DFT results

compound	space group	case	functional	remark	result
FeCo11	C2	C substituting for Co (site 4 of 4), 1 in 33	r2SCAN meta-GGA	doubtful	cell spin magnetic moment 63.12 μ_B
Al11NaN12	P1, #1	two dopants in close proximity	HSE06 hybrid DFT	-	calculated widest DOS gap near the Fermi level E_F 2.605 eV; calculated gap between the highest occupied and lowest unoccupied levels 0.250 eV; largest local spin magnetic moment μ_spin 0.546 μ_B
Hf6VAs2	P-62m	(10-10) surface, 6.4 Å film	PBEsol+DMFT	-	calculated electronic band gap 0.0 eV
V6CrGe	Pm-3	neutral Cr vacancy, 32-atom cell, from the pure elements	GGA-PBEsol	-	E_form 2.9 eV
Sn2GeSi	I-42d, #122	neutral Ge-site vacancy, 32-atom supercell, referenced to the pure elements	GGA-PBEsol	doubtful	E_form 1.6 eV
Au2GeSb	Pmmn	(100) surface, 12.5 Å film	r2SCAN meta-GGA	-	work function φ 4.6 eV
Zr3Ta4C7	Cm	Hf substituting for Zr (site 2 of 3), 1 in 9	r2SCAN meta-GGA	-	ΔE_sub -0.2 eV
ZrCu2S3	-	Se dopant on a S site (next to 2 Cu and 2 Zr) in a sheet, 1 out of 18	HSE12	-	electron affinity (EA) 4.3 eV
GeSi3	Pmm2, #25	-	vdW-DF3-opt1	-	calculated gap between the highest occupied and lowest unoccupied levels 0.169 eV
Sc5As3	P63/mcm, #193	neutral As-site vacancy, simulation box of 32 atoms	HSE06 hybrid DFT	-	N(E) within ~0.4 eV of E_F 0.630 states/eV per atom
Ca3Ag3AsSb2	P-62m	-	DFT-LDA	doubtful: it includes the strain energy of another functional's geometry	formation energy per atom -0.7 eV/atom
CuAu4	I4/mmm, #139	(110) surface, 8.1 Å slab	EV93	-	N(E) within ~0.2 eV of E_F 0.314 states/eV per atom
CrMo4V4	I4/mmm, #139	-	GGA-PBEsol	-	bulk modulus B 244 GPa
WMoCl6Br2	Imm2, #44	-	HSE06 hybrid DFT	-	calculated electronic band gap 1.0 eV
CuPt-ordered In2PAs	R3m, #160	-	WC	doubtful: the gap is so narrow that the bands may be crossed or inverted	calculated electronic band gap 0.0 eV
Ag6Rh2Sc7Mg	I4mm, #107	-	r2SCAN meta-GGA	-	formation energy per atom -0.4 eV/atom